Computed values

| Formula | Symmetry | Case | Theory | Remark | Formation energy [eV] |
|---|---|---|---|---|---|
| Nb₃CN₂ | Immm | neutral missing Nb atom (VNb) (site 1 of 2), 30-atom supercell, referenced to the pure elements | r²SCAN | - | 1.3 |
| Ca₂ZnGa₆ | C2/m | neutral interstitial Ga (Gaᵢ), 36-atom supercell, referenced to the pure elements | HSE06 | doubtful: it includes the strain energy of another functional's geometry | 1.5 |
| MgHfPd₂ | P6₃/mmc | neutral Pd-on-Mg antisite defect (PdMg), 32-atom supercell, referenced to the pure elements | HSE06 | doubtful: it includes the strain energy of another functional's geometry | 0.1 |
| Co₈Ge | I4/mmm | neutral Ge-on-Co antisite defect (GeCo) (next to 11 Co and 1 Ge), supercell of 27 atoms, under cobalt-rich conditions | PET-OMat-S (machine-learned potential) | - | 0.2 |